First-principles data

monoclinic NiPd₂CoSi₄ [Pm] by vdW-DF3-opt1 → density of states within about 0.2 eV of the Fermi level 0.263 states/eV per atom
triclinic GaCd₈Si [P1], in the In₈GaSi lattice by WC → density of states within about 0.2 eV of the Fermi level 0.381 states/eV per atom
tetragonal MnTiSb [P4/nmm] by N12 → density of states within about 0.2 eV of the Fermi level 0.620 states/eV per atom
trigonal MoHfSi₂C₄ [P3m1], in the TiMoSi₂C₄ lattice by r²SCAN → density of states within about 0.2 eV of the Fermi level 0.244 states/eV per atom
CGeSi3 [C2/m] by SOGGA11 → density of states within about 0.2 eV of the Fermi level 0.144 states/eV per atom
orthorhombic InCa₂ [Cmcm], under an applied pressure of 3 GPa by r2SCAN+D3(BJ) → density of states within about 0.2 eV of the Fermi level 0.606 states/eV per atom
tetragonal Ga₃Zn₄MnY₂ [P4̄m2] by GGA-PBEsol → density of states within about 0.2 eV of the Fermi level 0.477 states/eV per atom, spin polarisation near the Fermi level -15.05 %, shear modulus (Hill average) 44.00 GPa, Young's modulus (Hill average) 113.0 GPa, elastic constant C11 128.7 GPa, elastic constant C12 57.54 GPa
tetragonal AlPtAgTi [I4̄m2], in the TiCoPtAl lattice by r2SCAN+rVV10 → density of states within about 0.2 eV of the Fermi level 0.337 states/eV per atom, mean Fermi velocity 2.556 10⁵ m/s
HfZr3NbN5 [Imm2] by GGA-PBEsol → density of states within about 0.2 eV of the Fermi level 0.352 states/eV per atom
trigonal Sc₂YS₃ [P3̄m1] by HSE → density of states within about 0.2 eV of the Fermi level 0.419 states/eV per atom
orthorhombic ZnZr₃P [Cmcm], in the Zr₃SiP lattice by HSEsol → density of states within about 0.2 eV of the Fermi level 0.639 states/eV per atom
tetragonal AgRb₂F₅ [P4/mmm], -1.5% strain applied along the [100] axis by PBEsol+D3(BJ) → density of states within about 0.2 eV of the Fermi level 0.626 states/eV per atom
FeB-type MnB [Pnma] by GGA-PBEsol → density of states within about 0.2 eV of the Fermi level 0.603 states/eV per atom, spin polarisation near the Fermi level 31.24 %, largest spin moment on one atom 1.815 μB, magnetocrystalline anisotropy (positive for an easy axis) 0.005 meV/atom, magnetocrystalline anisotropy per volume (positive for an easy axis) 0.089 MJ/m³, orbital moment of the most magnetic element 0.018 μB
tetragonal Sn₄CuPt₃Ba₂ [P4̄m2], under an applied pressure of 1.5 GPa by r2SCAN+SOC → density of states within about 0.2 eV of the Fermi level 0.468 states/eV per atom
orthorhombic AgMo [Pmma] by LDA → density of states within about 0.2 eV of the Fermi level 0.797 states/eV per atom, mean Fermi velocity 3.973 10⁵ m/s
Sr2Pd2Ag [Immm] by SG4 → density of states within about 0.2 eV of the Fermi level 0.342 states/eV per atom
cubic InPd₂Zn [Fm3̄m] by HSE → density of states within about 0.2 eV of the Fermi level 0.291 states/eV per atom, mean Fermi velocity 12.32 10⁵ m/s
monoclinic Ni₄Pd₄Fe [C2/m] by GGA-PBEsol → density of states within about 0.2 eV of the Fermi level 1.140 states/eV per atom, spin polarisation near the Fermi level -71.38 %, largest spin moment on one atom 3.119 μB
monoclinic In₅Cu₂ [C2/m] by r²SCAN → density of states within about 0.2 eV of the Fermi level 0.381 states/eV per atom
MnCoN2 [I-42d] by optB86b-vdW → density of states within about 0.2 eV of the Fermi level 0.713 states/eV per atom
monoclinic Ga₃Cd₂ZnV [C2/m] by r²SCAN → density of states within about 0.2 eV of the Fermi level 0.305 states/eV per atom
tetragonal In₄Pt₃IrSr₂ [P4̄m2], under an applied pressure of 6 GPa by optB88-vdW (remark: doubtful) → density of states within about 0.2 eV of the Fermi level 0.492 states/eV per atom
orthorhombic Ag₃Mo₄ [Fmmm] by vdW-DF2 → density of states within about 0.2 eV of the Fermi level 0.778 states/eV per atom
Y4AsSb3 [Cmmm] by r²SCAN → density of states within about 0.2 eV of the Fermi level 0.106 states/eV per atom
tetragonal Ta₂PbBaO₆ [P4/mmm] by r2SCAN+rVV10 → density of states within about 0.2 eV of the Fermi level 0.334 states/eV per atom
rhombohedral IrCo₃Nb₂ [R3̄m] by MS-B86bl → density of states within about 0.2 eV of the Fermi level 1.456 states/eV per atom
monoclinic NbTaN [Cm] by GGA-PBEsol → density of states within about 0.2 eV of the Fermi level 0.366 states/eV per atom
triclinic NiCo₃Ti₂SiGe₃ [P1] by LDA → density of states within about 0.2 eV of the Fermi level 0.792 states/eV per atom
tetragonal Sn₄Co [P4/nbm] by GGA-PBEsol (remark: doubtful) → density of states within about 0.2 eV of the Fermi level 0.415 states/eV per atom
rhombohedral NiB₄ [R3̄m], +1.6% (0001) biaxial strain, out-of-plane dimension fixed by GGA-PBEsol → density of states within about 0.2 eV of the Fermi level 0.182 states/eV per atom, energy relative to the unstrained cell 5.514 meV/atom, mean in-plane stress, positive in tension 8.068 GPa
trigonal Pb₂Au₂ScY [P3m1] by MS-PBEl (remark: doubtful: the average over energy may be far from the value at the Fermi level itself, and can even change the other way) → density of states within about 0.2 eV of the Fermi level 0.225 states/eV per atom
rhombohedral AlCu₂Ca [R3̄m] by r²SCAN → density of states within about 0.2 eV of the Fermi level 0.403 states/eV per atom, mean Fermi velocity 7.845 10⁵ m/s, shear modulus (Hill average) 34.58 GPa, Young's modulus (Hill average) 87.46 GPa, elastic constant C11 165.8 GPa, elastic constant C12 51.00 GPa